First-principles data

## [WOF4(OH)]⁻(aq), singlet state, octahedral geometry
B3LYP-D4/C-PCM with no outer waters results
shortest W–F bond length: 1.914 angstrom
longest W–F bond length: 2.012 angstrom
W–O(oxo) bond distance: 1.721 angstrom
W–O_OH distance: 1.895 angstrom